Task: estimate the DFT-PBEsol result for a free-standing 2D crystal of WSSe (remark: doubtful).
Answer: electron affinity 3.9 eV

Task: estimate the PBE+D3 result for a free-standing 2D crystal of SnSSe (remark: doubtful).
Answer: electron affinity 5.2 eV

Task: estimate the TPSS result for a free-standing 2D crystal of molybdenum(VI) oxide (+0.5% biaxial strain in its plane).
Answer: electron affinity 6.8 eV

Task: estimate the DFT-HSE06 result for a free-standing 2D crystal of SnBiSbTe4 (remark: doubtful).
Answer: electron affinity 4.2 eV

Q: What does HSE03 give for a free-standing 2D crystal of ordered InSe0.5S0.5 (-2% biaxial strain in its plane) (remark: doubtful)?
A: The electron affinity is 4.2 eV.

Q: What does DFT-PBE give for a free-standing 2D crystal of VReS4 (vanadium rhenium sulfide) (+4.5% uniaxial strain along a shortest lattice vector)?
A: The electron affinity is 4.8 eV.

Task: estimate the DFT-r2SCAN result for a free-standing 2D crystal of WMoS2Te2 (+1.2% biaxial strain in its plane).
Answer: electron affinity 4.1 eV

Task: estimate the DFT-PBE result for a free-standing 2D crystal of CdSc2Se4 (cadmium scandium selenide).
Answer: electron affinity 4.1 eV